First-principles data

DFT (PBE) predicts that cubic OSZr has a bulk elastic modulus of 132 GPa.

PET-MAD-S 1.6 (machine-learned potential) predicts that SiGe (space group P-3m1) has a bulk elastic modulus of 77 GPa.